First-principles data

Task: estimate the DFT (r2SCAN) result for La6FeGe2S14 (P3).
Answer: B/G ratio 2.40, longitudinal sound velocity v_L 4.67 km/s, shear wave velocity 2.42 km/s, mean sound velocity v_m 2.71 km/s, Debye temperature T_D 281 K and glass limit of κ_lat 0.64 W/m-K

Task: estimate the DFT (r2SCAN) result for SrPd4Si (Pmma).
Answer: unscreened free-carrier plasma energy ħω_p 3.56 eV, minimum Drude plasma frequency over polarization directions 2.46 eV, −ε_1/ε_2 at 633 nm 0.25, total solar absorptance of an opaque surface 41 %, fraction of daylight transmitted by a 10-nm-thick film 26 % and width of the photon-energy range with hyperbolic dispersion 0.00 eV